First-principles data

When AlGaF6 (space group R-3) is calculated with WC (remark: doubtful: it includes the strain energy of another functional's geometry), the excess enthalpy over a mechanical mixture of R-3c GaF3 and R-3c AlF3 is 5.547 meV/atom.